Computed values

Calculations on interstitial C near the interface of SiO2 on 4H-SiC(1-100) (1.0 Å into the amorphous SiO2 from interface 2, bonded to 1 C + 1 O at charge +2, bonded to 1 C + 1 O + 1 Si at charge -2) with TASK (remark: one site in one model; one charge is only metastable; not converged with the cell's size; the same calculation in HSE06 missed its lab check) yield a transition level above valence band of 4H-SiC (-1/-2) of 3.83 eV.